Computed values

formula; symmetry; system; method; remark; result
elementary step C₆H₆* + O* → cyclo-CCHCHCHCHCH* + OH* over Rh(111); -; -; RPBE//rev-vdW-DF2; not checked against measurements; reaction energy at infinite separation of the adsorbed species 1.00 eV
clean p(2×2)-reconstructed Si(100) surface with asymmetric dimers; -; reaction GeCl4 → GeCl3* + Cl*, simulation cell cross-section 1.18 nm²; HSE06-D3(BJ)//r2SCAN+rVV10; "r2SCAN+rVV10 missed its lab check on barriers; a lower path may exist"; E_TS relative to the separated reactants -0.53 eV
a-In-Zn-O (cation ratio In:Zn = 1:3); -; "metal with a share of the trapped electrons at an O vacancy holding one H (charge -1; with two electrons trapped on metals)"; LAK on r2SCAN geometries; "such values missed their lab check, which had only other elements; a learned potential made the glass; most sites may ionize in a larger cell; some sites include a lasting rearrangement of the glass; most sites are probably less stable than at charge +1"; "average magnitude of C_Q = e²qQ/h for ¹¹⁵In over 5 sites where the species is In 207 MHz; smallest absolute ¹¹⁵In quadrupole coupling constant C_Q among 5 sites where the atom is In 169 MHz; magnitude of the ¹¹⁵In NQCC C_Q, highest of 5 In-occupied sites 268 MHz; ¹¹⁵In C_Q magnitude std. dev. (1σ, 5 In sites) 41 MHz"
polar orthorhombic (Pca21) Hf0.5Zr0.5O2 with Sc on 6.25% of the cation sites and compensating vacancies on 1.56% of the O sites; -; (001) film at -2% biaxial strain, one quasi-random Hf15Zr15Sc2O63 cell; r2SCAN+rVV10; -; "effective coordination number (ECN) of Sc 6.3; mean bond length around Sc 2.119 Å; effective coordination number (ECN) of Hf 6.8; mean bond length around Hf 2.113 Å; effective coordination number (ECN) of Zr 6.7; mean bond length around Zr 2.126 Å"
removal of one neutral hydrogen atom from PH₂(NH₂)⁺ in vacuum to leave PH(NH₂)⁺; -; -; ωB97M-V//ωB97X-D3(BJ); not checked against measurements; ΔE of dissociation at 0 K 1.94 eV
Mg-doped, O-deficient tetragonal Hf₀.₅Zr₀.₅O₂ (P42/nmc) with Mg on 3.12% of cation sites and compensating vacancies on 1.56% of O sites; -; epitaxial constraint: polar phase (111), biaxial strain -2%, orientation of lowest energy for this phase, 1 SQS, Zr₁₆Hf₁₅MgO₆₃; DFT (PBEsol); "not checked against measurements; the tetragonal cell is distorted, and is tetragonal only on average"; "smallest pseudocubic lattice constant 5.064 Å; intermediate pseudo-cubic cell parameter 5.068 Å; largest pseudocubic lattice parameter 5.197 Å"
Al₃Sc(332) surface; -; L12 structure, unreconstructed, vicinal to (111), lowest-energy edge termination in PBEsol at midway chemical potentials, whose least coordinated atom is Al with 7 neighbours, with 0.33 fewer Sc atoms per period than the crystal and its terraces would have; DFT (PBEsol); not checked against measurements; γ_surf (chemical potentials midway between the pure elements' limits) 1.53 J m-2
cubic W; #229; Al_W at the unstable stacking fault along the 1/2[11-1] slip path on (112); RPBE on r2SCAN geometries; not checked against measurements; segregation energy at the site closest to the fault plane (negative = bound) -0.604 eV
an extra Cu atom in amorphous CaMgSi2O6; -; charge +1, mean over cells; PBEsol on r2SCAN geometries; "not checked against measurements; a learned potential made the glass"; barrier to diffuse 10 Å from its lowest-energy site 1.39 eV
gaseous tris(trimethylsilyl)antimony (Sb(SiMe3)3); -; "Si atom (bonded to 3 C and Sb; one of 3 alike), single molecule in vacuum"; PBEsol ΔSCF on r2SCAN+rVV10 geometries; its lab check passed, but lacked some of these elements; "vacuum-referenced Si 2p3/2 core-level binding energy calibrated against one experimental peak 105.40 eV; silicon 2p3/2 core-electron binding energy shift (ΔCEBE) from Si bonded to 4 H in gaseous SiH₄ -1.70 eV"
amorphous In-Ga-Zn-O (In:Ga:Zn = 4:2:3); -; "In atom (neighbours O at 2.10, 2.11, 2.16, 2.38 and 2.40 Å; H at 1.88 Å; nearest metal Zn at 2.82 Å; 1.88 Å from the defect) at interstitial H (charge -1; as H on metal; nearest metals In at 1.9 Å, Ga at 2.0 Å, Ga at 2.1 Å, Ga at 2.8 Å and Zn at 3.4 Å)"; DFT (r2SCAN); "such values missed their lab check, which had only other elements; a learned potential made the glass; usually not the lowest form at this charge"; "¹¹⁵In quadrupolar coupling constant C_Q -137 MHz; quadrupolar asymmetry parameter η_Q 0.58"
rutile TiO2 with 5 Sn for Ti in 8 formula units; -; one quasi-random cell, stress-free; r2SCAN+rVV10; not checked against measurements; energy with respect to 0.375 rutile TiO₂ + 0.625 rutile SnO₂ 79.4 meV per formula unit
trigonal Cu₂Al₃; #164; Cu-rich by 0.2 at.%; r2SCAN + transition-state theory with r2SCAN vibrations; "this method missed its lab check on diffusion in compounds; a lower path may exist"; "activation energy for net-transport (non-tracer) diffusion of Al along the c axis at 300 °C 1.23 eV; log10 D_Al (cm²/s) at 100 °C, ∥ c, net transport, not tracer -18.8; log10 D_Al (cm²/s) at 300 °C, ∥ c, net transport, not tracer -13.1; log10 D_Al (cm²/s) at 400 °C, ∥ c, net transport, not tracer -11.5; Arrhenius pre-exponential term for net Al transport diffusivity along [001], not tracer diffusivity 0.005 cm²/s; c-axis diffusion activation volume of Al for net transport, not tracer diffusion 0.85 atomic volumes"
gaseous LaCp2; -; name: bis(cyclopentadienyl)lanthanum; ωB97M-V//ωB97X-D3(BJ); -; "weight of La-centered 5d orbitals in the vertical-ionization hole orbital 61 %; weight of La-centered 6s orbitals in the vertical-ionization hole orbital 26 %; weight of C-centered 2p orbitals in the vertical-ionization hole orbital 7 %; fraction of the orbital vacated by vertical ionization not spanned by the occupied free-atom shells 6 %; RMS radius of the vertically ionized orbital 2.2 Å"
Zn at the Σ11 (332)[1-10] symmetric tilt grain boundary in bcc Mo; -; one solute atom per 0.93 nm²; RPBE; the same calculation in r2SCAN missed its lab check; minimum segregation energy over all sites, relative to a substitutional site in bulk Mo (negative if bound) -0.48 eV
clean Ru(0001) surface; -; "surface Ru atom (bonded to 9 Ru, and to S of the adsorbate; level with the adsorbate-free surface's top heavy atom) beside reacted thiophene (rearranged), adsorbate coverage of 0.99 per nm²"; r2SCAN on r2SCAN+rVV10 geometries; other products may be lower; "ground-state QTAIM charge of Ru 0.05 e; Q_Bader of Ru (final state, incl. core-hole charge) -0.25 e"